DFT results

According to r²SCAN, an O atom (bonded to 2 In, 1 Ga and 1 Zn; 2.79 Å from the defect) at interstitial H (charge -1; as H on metal; nearest metals In at 1.8 Å, Zn at 2.0 Å, Zn at 2.4 Å, Zn at 2.5 Å and In at 3.2 Å) in InGaZnO$_4$ (amorphous, low density, 5.24 g/cm³) (remark: such values missed their lab check; a learned potential made the glass; usually not the lowest form at this charge) has a ¹⁷O quadrupolar coupling constant C_Q of 4.25 MHz and a η (EFG) of 0.39.